DFT-r2SCAN run on Y5Zr3 (Cmmm) finished: width of hyperbolic range = 0.00 eV, mean interband ε2 from 800 to 2500 nm = 43
DFT-r2SCAN run on Mg8Ir2Au (C2/m) finished: width of hyperbolic range = 0.00 eV, mean interband ε2 from 800 to 2500 nm = 39
r2SCAN+rVV10 run on Ta2WSeS5 (Cm) finished: width of hyperbolic range = 0.48 eV, mean interband ε2 from 800 to 2500 nm = 3.4
DFT-r2SCAN run on MgPt2Zn (P4/mmm) finished: width of hyperbolic range = 0.00 eV, mean interband ε2 from 800 to 2500 nm = 15
DFT-r2SCAN run on La2Pt4In3Si (P-4m2) finished: width of hyperbolic range = 0.00 eV, mean interband ε2 from 800 to 2500 nm = 38
DFT-r2SCAN run on Cu3Sb (P6_3/mmc) finished: width of hyperbolic range = 0.00 eV, mean interband ε2 from 800 to 2500 nm = 51
DFT-r2SCAN run on BaNi2Sb2 (I4/mmm) finished: width of hyperbolic range = 0.00 eV, mean interband ε2 from 800 to 2500 nm = 23
DFT-r2SCAN run on LaMg2 (P63/mmc) finished: width of hyperbolic range = 0.00 eV, mean interband ε2 from 800 to 2500 nm = 49
DFT-r2SCAN run on MnCo8 (I4/mmm) finished: width of hyperbolic range = 0.00 eV, mean interband ε2 from 800 to 2500 nm = 35
DFT-r2SCAN run on Ti2PtAuAl2 (P-6m2) finished: width of hyperbolic range = 0.00 eV, mean interband ε2 from 800 to 2500 nm = 30
DFT-r2SCAN run on Ca2Ir4Ga3Sn (P-4m2) finished: width of hyperbolic range = 0.00 eV, mean interband ε2 from 800 to 2500 nm = 33
DFT-r2SCAN run on SrLaAu3 (Cmcm) finished: width of hyperbolic range = 0.00 eV, mean interband ε2 from 800 to 2500 nm = 32
DFT-r2SCAN run on Ag4AuSb (Pm) finished: width of hyperbolic range = 0.00 eV, mean interband ε2 from 800 to 2500 nm = 46
DFT-r2SCAN run on Y2Ni3PdGa4 (P-4m2) finished: width of hyperbolic range = 0.00 eV, mean interband ε2 from 800 to 2500 nm = 44
DFT-r2SCAN run on Zr6Ge2Si (P-62m) finished: width of hyperbolic range = 0.00 eV, mean interband ε2 from 800 to 2500 nm = 29
DFT-r2SCAN run on Rh2ZnAl (Pmma) finished: width of hyperbolic range = 0.00 eV, mean interband ε2 from 800 to 2500 nm = 19